First-principles data

With PBEsol on HSE06 geometries, we obtain for the V<sub>N</sub>-Si<sub>N</sub> associate in beta-Si<sub>3</sub>N<sub>4</sub> (charge -3, spin 1/2, on the N site with 3 Si at a mean 1.74 Å and the N site with 3 Si at a mean 1.74 Å, about C1 symmetry, nucleus: Si with 4 N at 1.69 to 1.75 Å, 5.23 Å from the atom with the most spin) (remark: the isotropic part lacks core polarization) an isotropic hyperfine interaction with the ²⁹Si nucleus of -52.6 MHz and an anisotropic HF interaction constant b for ²⁹Si (defined by A∥ = a + 2b) of -1.99 MHz.
Calculations on the gas-phase reaction Ru(cod)(CO)3 → Ru(cod)(CO)2 + CO (cod: 1,5-cyclooctadiene) with CCSD(T)//PBE0-D3(BJ) yield an enthalpy of bond dissociation at 298 K of 132.3 kJ mol⁻¹.
With HSE06 ΔSCF on r2SCAN+rVV10 geometries, we obtain for a surface Ga atom (bonded to 3 O, and to F of the adsorbate; 1.7 Å below the adsorbate-free surface's top heavy atom; one of 2 alike) beside reacted NF3 (split into NO (with O from the slab, on O), F (on In and Zn) and 2 × F (on Ga)) on pristine surface of amorphous InGaZnO<sub>4</sub> (at a coverage of 0.86/nm²) (remark: its lab check passed, but had no case like this; one small patch, and a learned potential made the glass; other products may be lower) a Ga 2p3/2 core-level shift with respect to the substrate line of -0.14 eV.
With rev-vdW-DF2, we obtain for the reaction Cu(cyclo[CH2CH2CHCHCH2CHCHCH])(hfac)* → Cu(hfac)* + cyclo[CH2CH2CHCHCH2CHCHCH]* on Cu(111) (hfac: hexafluoroacetylacetonate) (remark: this method puts whole depositions too far uphill) an energy of reaction with all species adsorbed separately of 0.10 eV.
With RPBE, we obtain for interfacial Mn in the Ru(0001)/Ti-TiN(111) coincidence interface (Ti-terminated TiN) (Γ = 1/1.01 atoms/nm², 16:13 interface supercell, twisted by 13.9°, TiN lattice strained 0.3% and 0.3%) (remark: the same calculation in r2SCAN missed its lab check; an idealized interface, with no sites tried inside the TiN; the conductor would break within itself first) a Rice-Wang embrittlement energy per solute atom, signed negative for embrittlers and positive for cohesion enhancers, solute ending up on the Ru fracture surface of -0.27 eV.
With harmonic transition-state theory on RPBE//rev-vdW-DF2, we obtain for the reaction Al(N(CH3)2)3* + CoCl2* → Al(N(CH3)2)3Cl* + CoCl* on Al/Co-terminated CoAl(110) (remark: the program warned about an electronic state; the barrier may be far too high, as the path may not begin at the reactant's lowest pose) a base-10 logarithm of the per-site reverse rate constant in s⁻¹ at 300 °C and unit coverages of 1.8.
With HSE06-D3//r2SCAN+rVV10, we obtain for H<sub>2</sub>O<sub>2</sub> adsorbate on hydroxylated hexagonal wurtzite ZnO(10-10) with surface densities of 3.0 nm⁻² terminal OH, 3.0 nm⁻² bridging OH and 3.0 nm⁻² H<sub>2</sub>O (undissociated, 0.75 molecules/nm²) (remark: not checked against measurements) an adsorption energy (negative if bound) of -0.85 eV.
Calculations on the aqueous cleavage of the Si-C bond of Si(OH)3-CH=CH2 (a cluster model of a low-k film, as made or after a plasma) by HF (3 added explicit waters, c(etchant) = 1 mol/L, along the associative path) with DLPNO-CCSD(T)/CBS//B3LYP-D4 plus ωB97M-V/SMD solvation (remark: this method missed its lab check; the change with temperature is unreliable) yield a log10 of the reaction rate per bond in 1/s from the Eyring equation at 80 °C with 1 M etchant of -10.0.
With r2SCAN+rVV10, we obtain for silanol-terminated alpha-cristobalite SiO<sub>2</sub> (101) surface (4.9 single OH/nm²) after a HF uptake of 3.7 molecules/nm² (simulation cell with a 1.63 nm² cross-section parallel to the surface) (remark: from a provisional projection) a F-Si ICOHP (avg.), added F attached to 1 Si of -8.96 eV and an ICOBI bond index of the F–Si bonds, averaged over added F with Si coordination number 1 of 0.66.
With PBE0-D3(BJ), we obtain for the gas-phase reaction Sn(CH2Ph)Cl3 → SnCl3 + CH2Ph an enthalpy of bond dissociation at 298 K of 222.2 kJ mol⁻¹ and an entropy change of the reaction at 298 K and 1 bar of 180 J/(mol K).
Calculations on interstitial-type H defect near the boundary of non-crystalline Al<sub>2</sub>O<sub>3</sub> on non-crystalline InGa<sub>3</sub>Zn<sub>2</sub>O<sub>8</sub> (host a-Al<sub>2</sub>O<sub>3</sub>, depth from interface 2: 5.7 Å, bonded neighbors: 1 O at q = +1, 2 Al at q = -1) with DFT-HSE06 (remark: one site in one model; this method missed its lab check) yield an a<sub>iso</sub> (1H, atom with the most spin, q = 0) of 1406.9 MHz.
With B2GP-PLYP-D3(BJ)//ωB97X-D3(BJ), we obtain for the gas-phase ion-pair formation e⁻ + GeH3(iPr) → GeH3⁻ + iPr⁺ + e⁻ (remark: not checked against measurements) a minimum energy thermochemically required for the reaction at 0 K of 8.84 eV.
Calculations on Si substituting for Al at the Σ5 (310)[001] symmetric tilt grain boundary in CsCl-type NiAl (one solute atom per 0.78 nm²) with DFT-r2SCAN (remark: not checked against measurements) yield an E<sub>seg</sub> at the most stable segregation site, relative to a substitutional site in bulk NiAl (negative if bound) of -0.26 eV.
Calculations on an In atom (neighbours O at 2.06, 2.10, 2.13, 2.14 and 2.36 Å; nearest metal In at 3.35 Å; 5.59 Å from the defect) at an O vacancy holding one H (charge 0; as H on metal; the missing O was bonded to 1 In, 1 Ga and 1 Zn; nearest metals Ga at 1.9 Å, In at 2.0 Å, Zn at 2.3 Å, In at 2.8 Å and Ga at 3.0 Å) in non-crystalline In–Ga–Zn oxide with [In]:[Ga]:[Zn] = 3:2:1 with HSE06 on r2SCAN geometries (remark: not checked against measurements; a learned potential made the glass; it may ionize in a larger cell; this method's Ga and In couplings were 30 to 70% too small in two measured radicals; the isotropic part lacks core polarization; this form is never the stable one in HSE06) yield a ¹¹⁵In isotropic hyperfine coupling constant of 95.0 MHz, a smallest-magnitude principal value of the ¹¹⁵In hyperfine tensor of 94.0 MHz, a second-strongest principal hyperfine coupling to the indium-115 nucleus of 94.0 MHz and a ¹¹⁵In HFCC (largest-magnitude principal component) of 98.0 MHz.
With PBE0-D3(BJ)//ωB97X-D3(BJ), we obtain for gaseous OsH4⁺ (doublet, cation of: osmium tetrahydride) a ΔE<sub>elec</sub> (quartet − doublet) of 0.24 eV.
Calculations on a single H<sub>2</sub>S molecule on suspended graphene with one H-terminated nanopore (one six-atom ring missing, one H on each of 6 rim atoms) (TS geometry for crossing the membrane) with r2SCAN+rVV10 yield a 7th highest harmonic vibrational frequency of the guest with the sheet fixed of 273 1/cm, a 8th highest harmonic vibrational frequency of the guest with the sheet fixed of 241 1/cm and a magnitude of the imaginary frequency along the path for a fixed sheet of 154 1/cm.
Calculations on L12 Al3Lu(111) with a flat, clean surface ((1×1) surface cell) with DFT-r2SCAN yield a Δd<sub>12</sub>/d<sub>12</sub> of 2.4 %.
With LAK on r2SCAN geometries, we obtain for bulk SiGe (F-43m) in which 0.926% of the silicon sites are occupied by boron (impurity density 2.2×10²⁰ cm⁻³) (ordered alloy phase, periodic dopants in the neutral charge state, undoped r2SCAN lattice vectors, spin-orbit effects omitted) (remark: not checked against measurements) a doped-to-undoped band velocity ratio at the Fermi surface, corrected for supercell band folding of 1, a Fermi-surface spectral weight of the unfolded band of 99 %, a B character of the band at the Fermi surface of 0.8 % and a replaced-atom character of the undoped band at the Fermi surface of 0.4 %.
Calculations on a Si atom (bonded to 4 N at 1.66 to 1.78 Å; 2.2 Å from the defect's centre; 2.7 Å into the amorphous Si3N4 from the interface at the N face (000-1) of Al0.25Ga0.75N) at an N vacancy (charge +3; 2.3 Å into the amorphous Si3N4 from the interface at the N face (000-1) of Al0.25Ga0.75N) in a stack of Si<sub>3</sub>N<sub>4</sub>/Al<sub>0.25</sub>Ga<sub>0.75</sub>N (polar faces) with HSE06 ΔSCF (remark: atoms' shifts narrowly missed their lab check; one small model of the interface; includes a wider rearrangement of the stack; the frozen core made Si's shifts 12% too large in test molecules) yield a defect-induced shift in the Si 2p binding energy of the same atom of 0.68 eV.
With LAK on r2SCAN geometries, we obtain for a Ga atom (bonded to 4 O; 3.46 Å from the defect) at an O vacancy (charge 0; the missing O was bonded to 1 In and 2 Ga; nearest metals Ga at 1.5 Å, In at 1.9 Å, Ga at 2.4 Å, Ga at 2.7 Å and Ga at 3.5 Å) in amorphous In-Ga oxide (In:Ga = 3:1) (remark: such values missed their lab check; a learned potential made the glass) a nuclear quadrupole coupling constant C_Q of ⁷¹Ga of -16.7 MHz.
Calculations on Mg on Si's site next to a vacancy of C in 4H-SiC (P63mc) (on the hexagonal site of C and the quasi-cubic site of Si, net spin 1 μB at charge -1 and 0 μB at charge -2, in a metastable form at charge -1) with DFT-r2SCAN yield a generalized coordinate change ΔQ, charge states -1/-2 of 1.27 amu^½ Å and a largest atomic displacement between the -1 and -2 charge states of 0.14 angstrom.
With PBE0-D3(BJ)//ωB97X-D3(BJ), we obtain for the gas-phase dissociation Zn(OH)(Me-amd) → Zn(Me-amd) + OH (Me-amd: N,N'-dimethylacetamidinato) (remark: not checked against measurements) a BDE(0 K) of 4.11 eV.
With r2SCAN+rVV10, we obtain for a surface O atom (bonded to 3 Zr, and to C of the adsorbate; 0.4 Å below the adsorbate-free surface's top heavy atom) beside reacted hexafluorobutadiene (split into C4F4 (on O and Zr) and 2 × F (on Zr)) on clean m-ZrO<sub>2</sub>(-111) (at a coverage of 0.75/nm²) (remark: other products may be lower) a d<sub>min</sub>(O–Zr) of 2.33 angstrom, a longest O-Zr bond distance of 2.44 angstrom and an O(surface)-C(adsorbate) bond distance of 1.35 angstrom.
Calculations on the reactant complex of the gas-phase ligand exchange Rh(acac)(cod) + Al(CH3)3 → Rh(CH3)(cod) + Al(acac)(CH3)2 (singlet; acac: acetylacetonate, cod: 1,5-cyclooctadiene) with ωB97X-D3(BJ) yield a S − ΣS(free reactants) at 298 K, 1 bar of -184.7 J/(mol K) and a net Hirshfeld charge on the first reactant moiety of 0.34 e.